tetragonal LaCu2Au4 (space group I4/mmm, #139) / r2SCAN / (ρλ)_max (worst transport axis) 14.5 ×10⁻¹⁶ Ω m²
BaSr2 (space group Immm) / r2SCAN / (ρλ)_max (worst transport axis) 56.1 ×10⁻¹⁶ Ω m²
trigonal NbW3Fe8 (space group P3m1, #156) / r2SCAN / (ρλ)_max (worst transport axis) 20.7 ×10⁻¹⁶ Ω m² / spin polarization of the current -1 %
monoclinic CrNiRu3 (space group P2_1/m, #11) / r2SCAN / (ρλ)_max (worst transport axis) 18.2 ×10⁻¹⁶ Ω m² / spin polarization of the current 20 %